Simulation summary

Crystal, System, Method, Remark, Core-level Hf 4f7/2 binding-energy shift (relative to the substrate's own line) [eV]
hydroxylated m-HfO₂(-111) slab with 2.3 singly coordinated and 2.3 bridge-bonded OH groups per nm² of surface, "surface Hf atom (bonded to 6 O, and to C of the adsorbate; 1.6 Å below the adsorbate-free surface's top heavy atom) beside intact adsorbed AlEt3, θ = 0.76 nm⁻²", PBEsol ΔSCF on r2SCAN+rVV10 geometries, "its lab check passed, but had no case like this; a bond of the surface opens; less sure for a transition metal in a compound", 0.00